Computed values

PBEsol on HSE06 bands + SOC predicts that ZrOTe (P4/nmm, #129) has an isotropic average of the electron mobility at room temperature of 20.31 cm²/Vs, a μe,ab (300 K) of 24.62 cm²/Vs, a c-axis electron mobility at room temperature of 11.69 cm²/Vs, a one-third of the trace of the hole mobility tensor at room temperature of 114.9 cm²/Vs, a 300 K ab-plane hole mobility μh of 145.7 cm²/Vs and a hole mobility parallel to c at room temperature of 53.42 cm²/Vs.